DFT results

* corundum (Al2O3), Ni dopant on an Al site (Ni_Al), net magnetization 1 μB (q = 0), 2 μB (q = -1): r²SCAN (remark: from an extrapolated curve; such barriers missed their lab check, and real ones can be far lower) classical hole capture barrier at charge -1 from the configuration coordinate diagram 0.17 eV
* diamond cubic Si [Fd-3m], C on Si's site next to interstitial N, net spin 0 μB at charge +1 and 1 μB at charge 0: HISS (remark: the carrier changes its orbital on the way; such barriers missed their lab check, and real ones can be far lower) classical hole capture barrier at charge 0 from the configuration coordinate diagram 0.18 eV, Marcus-theory energy barrier to hole capture, initial charge 0 0.16 eV